Computed values

With DFT (r2SCAN), we obtain for B at the Mo(110)/TiN(111) coincidence interface with N-terminated TiN (one impurity atom per 0.98 nm², near-coincidence match of 14:13 surface cells, in-plane rotation 0.8°, misfit accommodated by straining TiN 0.2% and -2.7%) (remark: not checked against measurements; an idealized interface, with no sites tried inside the TiN) a segregation energy at the most stable site, relative to an interstitial site in bulk Mo (negative = favorable segregation) of -1.64 eV. With hybrid DFT (HSE06), we obtain for As on Si's site next to interstitial O in α-quartz SiO2 [P3221] (charge 0, spin 1/2, about C1 symmetry, nucleus: As with 5 O at 1.71 to 1.78 Å, part of the defect, 1.72 Å from the atom with the most spin) a ⁷⁵As NQCC of -53.0 MHz, an asymmetry parameter η of 0.37, a Voronoi atomic spin population ρ of -0.021 electrons, a s-projected spin magnetization within the atom's PAW sphere of -0.007 electrons, a Np↑ − Np↓ in the atom's PAW sphere of -0.015 electrons and a d contribution to the site's PAW-sphere spin magnetisation of -0.005 electrons. Calculations on antipolar orthorhombic (Pbca) ZrO2 with La on 6.25% of the cation sites, Ga on 6.25% of the cation sites and compensating vacancies on 3.12% of the O sites (stress-free, one quasi-random Zr28La2Ga2O62 cell) with DFT (r2SCAN) (remark: not checked against measurements) yield a calculated band-gap energy (counting any defect levels) of 4.09 eV. Calculations on a single Ru adatom on Ta(110) with In in a quarter of its top layer with r²SCAN+rVV10 (remark: the added element's arrangement is assumed) yield an energy change for site exchange with a surface atom of -1.203 eV.